First-principles data

According to ωB97X-D3(BJ), the saddle point for the gas-phase AlF3 + HCOOH → Al(HCOO)F2 + HF protonolysis reaction (along the singlet reaction coordinate) has a Al-F distance (breaking bond) of 2.00 Å, a Al-F Mayer bond order (breaking bond) of 0.41, a H-O distance (breaking bond) of 1.72 Å, a H-O Mayer bond order (breaking bond) of 0.05, a Al-O distance (forming bond) of 1.86 Å and a Al-O Mayer bond order (forming bond) of 1.04.
According to ωB97M-V/SMD//B3LYP-D4, the fourth transition state in the aqueous cleavage of the Si-C bond of Si(OH)3-CH2SiH3 (a cluster model of SiC or SiCO) by H3PO4 (3 further explicit waters, etchant at 1 mol/L, dissociative path; at this point: Si-O forms) has an intrinsic atomic orbital charge on the central Si of 1.88 e, an intrinsic atomic orbital charge on the leaving C of -0.88 e and a Si-O Wiberg bond order (forming bond) of 0.16.
According to HISS, As on Si's site next to a vacancy of O in α-quartz SiO2 [P3221] (net spin 0 μB at charge +1 and 1 μB at charge 0, in a metastable form at charge +1) (remark: other motions may carry the capture; such barriers missed their lab check, and real ones can be far lower) has a Marcus capture barrier (electron capture at charge +1) of 0.26 eV.
According to HSE06 on r²SCAN+rVV10 geometries, wurtzite GaN with La on 16.7% of the cation sites ((0001) film at +1% biaxial strain, one quasi-random Ga40La8N48 cell, uniform polarization reversal through the layered hexagonal structure) (remark: not checked against measurements) has a switching barrier of 421.2 meV per formula unit.
According to r²SCAN+rVV10, charge-compensated Nd-doped tetragonal HfO2 (P42/nmc) with Nd on 6.25% of cation sites and vacancies on 1.56% of O sites (epitaxially strained to the (111) plane of the polar phase at 0% biaxial strain, in its own lowest-energy orientation, single Hf30Nd2O63 SQS) (remark: not checked against measurements; the tetragonal cell is distorted, and is tetragonal only on average) has a shortest edge of the pseudocubic cell of 5.101 Å, a middle edge of the pseudocubic cell of 5.107 Å and a longest edge of the pseudocubic cell of 5.158 Å.
At the r2SCAN level, an O atom (bonded to 1 In and 2 Ga at 1.86 to 2.20 Å) in low-density non-crystalline InGaZnO4 (mass density 5.53 g/cm³) (pristine, quenched model 1) (remark: such values missed their lab check; a learned potential made the glass) shows a quadrupole coupling C_Q of ¹⁷O of 4.22 MHz and a field-gradient asymmetry η of 0.58.
According to HSE06 on r²SCAN geometries, an O atom (bonded to 2 In and 1 Ga; 2.50 Å from the defect) at an O vacancy holding one H (charge -1; as H on metal; the missing O was bonded to 4 In; nearest metals In at 2.1 Å, In at 2.3 Å, In at 2.3 Å, In at 2.6 Å and Ga at 3.1 Å) in amorphous In-Ga oxide (In:Ga = 1:1) (remark: such values missed their lab check; a learned potential made the glass; it may ionize in a larger cell; metals trap two of the electrons, and in HSE06 such forms are almost never as stable as charge +1) has a quadrupole coupling C_Q of ¹⁷O of 4.83 MHz.
According to r²SCAN+rVV10, a shorted capacitor of wurtzite ZnO (0001) between Nb-ended NbN(111) electrodes (8 cation planes thick, rock-salt NbN strained to fit the film, single domain, at the interface that the polarization points toward) (remark: not checked against measurements; an interface reacted; the film reconstructed here) has an areal density of contacts from the film's O to the electrode's Nb of 33.3 per nm², a shortest length of contacts from the film's O to the electrode's Nb of 2.18 Å and a mean length of contacts from the film's O to the electrode's Nb of 2.19 Å.
At the r²SCAN+rVV10//rev-vdW-DF2 level, the reaction CH3CH* → CH2CH* + H* on Co/Si-terminated CoSi2(110) (remark: not checked against measurements) shows a reaction energy (each species adsorbed separately) of 0.15 eV.
At the PBE0-D3(BJ) level, gaseous TeCl (remark: spin-orbit coupling is treated only roughly) shows a dipole moment of 1.35 D, a HOMO energy of -6.43 eV, a theoretical HOMO-LUMO gap of 2.10 eV, a zero-point energy of 2.4 kJ/mol, a standard entropy at 298 K of 253 J/(mol K) and a harmonic wavenumber of the strongest infrared band of 394 cm-1.
According to rev-vdW-DF2, solid Hf(C8H8F3)2Cl2 (C8H8F3 has SMILES FC(F)(F)CC[c-]1cccc1) (molecular crystal, space group C2/c, Z = 2 in the primitive cell, hypothetical structure based on the Zr analogue) has a mean Hf-Cl bond length of 2.427 Å, a mean Hf-C bond length of 2.496 Å, a shortest intermolecular Cl-H contact of 2.59 Å, a shortest intermolecular F-H contact of 2.47 Å, a shortest intermolecular C-H contact of 2.92 Å and a shortest intermolecular Hf-F contact of 4.02 Å.
According to HSE06, copper diffusing interstitially in ordered Hf0.5Zr0.5O2 [Pc, monoclinic] (an ordered alloy, path: the lowest for long-range travel along one line, charge +1) (remark: a rival form or path lies close; not checked against measurements) has a lowest principal value of the saddle's elastic dipole less the ground state's orientation average (positive if it expands the crystal) of -2.8 eV, a middle principal value of the saddle's elastic dipole less the ground state's orientation average (positive if it expands the crystal) of 1.9 eV and a highest principal value of the saddle's elastic dipole less the ground state's orientation average (positive if it expands the crystal) of 14.0 eV.
According to PBEsol on HSE06 geometries, a hydrogen interstitial defect complexed with substitutional gold in Si (charge +1, spin 1/2, about C1 symmetry, nucleus: Si with 3 Si at 2.32 to 2.39 Å and 1 Au at 2.36 Å, 4.01 Å from the atom with the most spin) has a net spin on the atom (in its Voronoi cell) of 0.053 electrons.
According to r²SCAN+rVV10, the ligand transfer F* + Zn(C2H5)2 → C2H5* + ZnF(C2H5), which hands C2H5 to a top Hf atom (originally bonded to 5 F and 1 O) on a-HfO2 with 6.7 F/nm² (in-plane supercell area: 1.19 nm2) (remark: not checked against measurements; one patch of a glass that a learned potential made; the surface is metastable, as it has a lower form) has an adsorption energy before reaction (negative if bound) of -1.21 eV, a reaction energy (from the separated reactants to the separated products) of 1.04 eV, a reaction energy (from the separated reactants to the adsorbed products, before desorption) of -0.24 eV and a desorption energy of the gaseous product of 1.28 eV.
According to RPBE-D3//r²SCAN+rVV10, AlMe2(OiPr) adsorbed on bare bixbyite In2O3(111) (molecular adsorbate, areal density 0.56 nm⁻²) (remark: not checked against measurements; counts from the monomer, though the vapour can be largely dimers; at best metastable, as a reacted form is lower in r2SCAN+rVV10) has an adsorption energy (negative if bound) of -2.59 eV.
At the transition-state theory on CCSD(T)//PBE0-D3(BJ) level, the gas-phase reaction SeH(NiPr2) → SeH(NHiPr) + propene (remark: not checked against measurements) shows a log10 of the high-pressure rate constant in s⁻¹ (200 °C) of -15.5, a log10 of the high-pressure rate constant in s⁻¹ (300 °C) of -10.4 and a log10 of the high-pressure rate constant in s⁻¹ (400 °C) of -6.8.
According to PBEsol on HSE06 geometries, an antimony atom occupying an aluminum lattice site in sapphire (Al2O3) (charge -1, spin 1/2, about C3 symmetry, nucleus: Al with 6 O at 1.88 to 2.00 Å, 3.17 Å from the atom with the most spin) (remark: the isotropic part lacks core polarization) has an isotropic ²⁷Al hyperfine coupling a of 4.57 MHz and an axial ²⁷Al hyperfine coupling b (A∥ = a + 2b) of 2.05 MHz.
According to HSE06, a hydrogen interstitial defect complexed with a boron atom occupying a silicon lattice site in 4H-SiC [P63mc, hexagonal] (4H polytype, charge -1, spin 1/2, on the hexagonal site of Si, about C3v symmetry, nucleus: Si with 4 C at 1.88 to 1.91 Å, 3.09 Å from the atom with the most spin, mean of 6 alike) (remark: the isotropic part lacks core polarization) has a principal ²⁹Si hyperfine value (smallest in size) of -7.00 MHz, a principal ²⁹Si hyperfine value (middle in size) of -7.35 MHz and a principal ²⁹Si hyperfine value (largest in size) of -12.2 MHz.
At the harmonic transition-state theory on rev-vdW-DF2 level, the reaction CHCCH* → CHC* + CH* on Si-terminated IrSi(011) (axes b < a < c) (remark: this method missed its lab check on barriers) shows a log10 of the forward rate constant in s⁻¹ (200 °C) of -6.9, a log10 of the forward rate constant in s⁻¹ (300 °C) of -3.3, a log10 of the forward rate constant in s⁻¹ (400 °C) of -0.8 and a log10 of the backward rate constant in s⁻¹ (300 °C, per site at unit coverages) of 4.5.
According to r²SCAN+rVV10 on rescaled rev-vdW-DF2 geometries, Al/Rh-terminated RhAl(110) with one Al atom 4.3 Å below the surface replaced by Ag (remark: the same calculation in rev-vdW-DF2 missed its lab check on pure metals) has a substitution energy (Ag taken from solid Ag, Al returned to solid Al) of 3.02 eV.
According to PBEsol, substitution of Si by Sb at the coincidence interface formed by the Si-terminated (111) surface of CoSi2 and the N-terminated (0001) surface of WC-type TaN (one solute per 0.86 nm² of interface, lattice-matched at 7:12 surface cells with a 10.9° twist, mismatch strain of -2.2% and -2.2% taken up by TaN) (remark: the same calculation in r2SCAN missed its lab check; an idealized interface, with no sites tried inside the TaN; a lower structure may exist; the clean interface may be only metastable; the conductor would break within itself first; the fracture surfaces are metastable) has a Rice-Wang change in the work of separation per solute atom (negative if embrittling) (solute on the CoSi2 fracture surface) of -1.51 eV.
At the LDA on r²SCAN+rVV10 geometries level, the 180° domain wall on (110) in polar orthorhombic (Pca21) Hf0.75Zr0.25O2 (a twin that exchanges a and b, by the operation (b,a,-c), cations ordered with one Zr in each 12-atom cell) (remark: not checked against measurements) shows a wall energy of 546.2 mJ/m² and a barrier for the whole wall to move one step (with oxygen staying in its cation tetrahedron) of 71.5 mJ/m².
At the r2SCAN level, an iridium interstitial defect in beta-Si3N4 [P63/m, hexagonal] (net charge -1 e) shows a Bader charge of N (one atom 2.2 Å from the defect's centre) of -2.16 e, a Bader charge of N (one atom 2.3 Å from the defect's centre) of -2.20 e, a Bader charge of Si (one atom 2.3 Å from the defect's centre) of 3.01 e, a Bader charge of Si (mean over 2 atoms 2.5 Å from the defect's centre) of 2.99 e, a Bader charge of Si (one atom 2.7 Å from the defect's centre) of 3.06 e and a Bader charge of N (mean over 2 atoms 2.8 Å from the defect's centre) of -2.27 e.
At the ωB97M(2)//PBE0-D3(BJ) level, the gas-phase reaction GeH3(OSiMe3) → GeH2 + SiMe3(OH) (remark: not checked against measurements) shows an activation enthalpy at 298 K (one step) of 247.3 kJ/mol.